Calculated properties

According to r2SCAN ΔSCF on r2SCAN+rVV10 geometries, a surface O atom (bonded to H and 2 Hf; 0.1 Å above the adsorbate-free surface's top heavy atom) beside reacted CF3COOH (split into C2F3O2 (on Hf) and H (on O)) on bare, unpassivated (-111) surface of the monoclinic polymorph of HfO$_2$ (coverage 0.76 per nm²) (remark: its lab check passed, but had no case like this; other products may be lower) has an O 1s core ionization energy (relative to the vacuum level of the surface with no adsorbate, calibrated using one experimental peak) of 537.15 eV, an O 1s binding energy shift relative to the substrate peak of 1.66 eV, a ΔBE_initial(O 1s) vs. substrate peak of 0.49 eV and a relaxation contribution to the O 1s chemical shift with respect to the substrate peak of 1.17 eV.